Simulation summary

* am-InGaZnO4, Ga atom (with a share of the trapped electrons; neighbours O at 1.88, 1.90, 2.05 and 2.16 Å; nearest metal Zn at 2.91 Å; 1.86 Å from the defect) at an O vacancy (charge 0; the missing O was bonded to 1 In, 1 Ga and 1 Zn; nearest metals Zn at 1.6 Å, Ga at 1.9 Å, In at 1.9 Å, Ga at 2.6 Å and Ga at 3.0 Å): HSE06 on r2SCAN geometries (remark: such values missed their lab check; a learned potential made the glass) C_Q(⁷¹Ga) -17.1 MHz, quadrupolar asymmetry 0.10